[r²SCAN] HfZr3Bi2As2 (P3m1, #156): ρλ along the worst axis = 57.5 ×10⁻¹⁶ Ω m²
[r²SCAN] YRhSi (P4/nmm): ⟨q_Bader⟩(Y) = 1.55 e, ⟨q_Bader⟩(Rh) = -1.03 e, ⟨q_Bader⟩(Si) = -0.52 e